First-principles data

Formula  Symmetry  System  Functional  Remark  Result
monoclinic zirconium dioxide  P21/c  Cl_O-N_O associate  r2SCAN  Cl_O–N_O(+6) may not be converged; Cl_O–N_O(+5) may not be converged  (6+/5+) thermodynamic transition level above the valence band edge 0.14 eV
CaPdP2O7  Imma  point defect Li_Ca  HSE06  -  (0/-) thermodynamic transition level above the valence band edge 0.14 eV; (0/-) thermodynamic transition level below the conduction band edge 2.23 eV
Sr3B6O11F2  P21  point defect V_Sr, Wyckoff site 2a, x = 0.44, y = 0.64, z = 0.47  DD-RSH-CAM  -  (2+/+) thermodynamic transition level above the valence band edge 0.96 eV; (2+/+) thermodynamic transition level below the conduction band edge 8.86 eV; (-/2-) thermodynamic transition level above the valence band edge 3.14 eV; (-/2-) thermodynamic transition level below the conduction band edge 6.69 eV
tetragonal strontium stannate  I4/mcm  point defect Li_Sr  DD-RSH-CAM  -  (+/0) thermodynamic transition level above the valence band edge 1.32 eV; (+/0) thermodynamic transition level below the conduction band edge 3.50 eV; (0/-) thermodynamic transition level above the valence band edge 1.84 eV; (0/-) thermodynamic transition level below the conduction band edge 2.97 eV
wurtzite GaN  P63mc  Al on Ga's site next to F on N's site  r2SCAN  -  (2+/0) thermodynamic transition level above the valence band edge 1.97 eV
corundum (aluminum oxide)  -  La_Al-V_Al associate  PBE0  La_Al–v_Al(+2) can rearrange into a lower defect; the host may rearrange around La_Al–v_Al(+2); La_Al–v_Al(0) can rearrange into a lower defect; the host may rearrange around La_Al–v_Al(0); La_Al–v_Al can rearrange into a lower defect  (2+/0) thermodynamic transition level above the valence band edge 0.91 eV
Na4MgTeO6  C2  point defect O_i  HSE06  -  (+/0) thermodynamic transition level above the valence band edge 1.40 eV; (+/0) thermodynamic transition level below the conduction band edge 3.20 eV
monoclinic hafnia  P21/c  Ba_Hf-Lu_Hf associate  r2SCAN  the host may rearrange around Ba_Hf–Lu_Hf(-1)  (-/3-) thermodynamic transition level above the valence band edge 1.10 eV